crystal & symmetry & system & theory & remark & result \\
\hline
rhodium platinum germanide RhPtGe & F-43m & rhodium-site palladium, sublattice concentration 1/8 & r2SCAN+rVV10 & - & density of states within about 0.4 eV of the Fermi level 0.303 states/eV per atom \\
Cd3 Mg2 Se3 Te2 & R3m & - & PET-MAD-S 1.6 (machine-learned potential) & - & bulk modulus 42 GPa \\
magnesium vanadium iodide Mg2VI6 & P-31m & neutral iodine on the magnesium site, 27-atom host supercell & HSE06+D3(BJ) & doubtful: the moment doesn't fit the electron count, so bands are partly filled on this k-mesh & calculated widest gap near the Fermi level 2.303 eV; calculated gap between filled and empty levels 0.000 eV; net spin moment of the cell 9 μB; largest spin moment on one atom 2.795 μB \\
C1 N2 Zr8(0 1 0) & C2/m & 11.5 Å thick layer & r2SCAN+D3(BJ) & - & surface energy 2.3 J/m² \\
sodium niobium selenide Na3NbSe4 & I-43m & - & DFT (PBEsol) & - & mean electron mass 0.86 electron masses \\
CaYPd6 & P4/mmm & - & r2SCAN meta-GGA & - & lattice constant a 4.091 Å; lattice constant c 8.203 Å \\
BaPbHgO2Br2 & Cm & Cu substituting for Hg, 1 in 4 & PBEsol+U & - & calculated widest gap near the Fermi level 1.717 eV; calculated gap between filled and empty levels 0.694 eV \\
Mg3Nb6O11 & P-3m1 & Zr substituting for Nb, 1 in 12 & HSE06 hybrid DFT & - & calculated widest gap near the Fermi level 0.574 eV; calculated gap between filled and empty levels 0.000 eV \\
La-Ag-Zn compound LaAg2Zn & R-3m & - & DFT-LDA & doubtful: it includes the strain energy of another functional's geometry & energy of formation -0.2 eV per atom \\
Sc4IrCu2Zn & R-3m & neutral Sc vacancy (14-fold site), 32-atom cell, from the pure elements & HSE06 hybrid DFT & doubtful: it includes the strain energy of another functional's geometry & defect formation energy 3.0 eV \\
Fe-Ni compound Fe5Ni & C2/m & - & EAM (force field) & not the ground state; without LO-TO splitting & top optical phonon 304 cm⁻¹ \\
Ba6 F1 O5 & C2/m & - & SevenNet-0 (machine-learned potential) & - & bulk modulus 57 GPa \\
magnesium tantalum nitride MgTaN2 & I41/amd & (1 0 1) slab, 3.8 Å thick layer & HSEsol+SOC & doubtful: it includes the strain energy of another functional's geometry & surface energy 2.7 J/m² \\
CoSb2-type RhP2(1 0 0) & - & 10.6 Å thick layer & optB88-vdW & doubtful: it includes the strain energy of another functional's geometry & surface energy 1.3 J/m² \\
PtPdSe3S & Cm & - & OFR2 & doubtful: it includes the strain energy of another functional's geometry & energy of mixing from PtPdS4 and PtPdSe4 in the C2/m structure 3.649 meV/atom \\
Ru-Pt-Pd compound RuPt9Pd2 & P4/mmm & - & r2SCAN+D3(BJ)+SOC & - & density of states within about 0.4 eV of the Fermi level 1.297 states/eV per atom \\